First-principles data

crystal & symmetry & theory & formation energy per atom [eV/atom] \\
\hline
cubic ThNi2 & Fd-3m & r2SCAN & -0.29 \\
AgHgBiS3 & Cc & LDA & -0.27 \\